DFT results

DFT-HSE06 predicts that La2Ni3PtGe4 [P-4m2] has a volume of 17.5 Å³ per atom.

PET-MAD-S 1.6+D3(BJ) (machine-learned potential) predicts that Al₂AsGa₄P₅ [P1, #1] has a volume of 20.5 Å³ per atom.

DFT-PBEsol predicts that AgPt₂S₃ [P3̄m1, #164] has a volume of 18.0 Å³ per atom.

DFT-r2SCAN gives GaLa₂Rh₂ [Cmce, #64] a volume of 22.0 Å³ per atom.

BLYP gives Cl₃KMn [P4/mbm, #127] (remark: not the ground state) a volume of 26.1 Å³ per atom.

DFT-r2SCAN gives BaSrF2 [R-3m] a volume of 28.4 Å³ per atom.

SevenNet-l3i5 (machine-learned potential) gives Ba₃Cu₆Ge₂Si [C2/m, #12] a volume of 22.2 Å³ per atom.

MACE-MPA-0 (machine-learned potential) predicts that Ge₂LaNi₄ [I4/mcm, #140] has a volume of 15.1 Å³ per atom.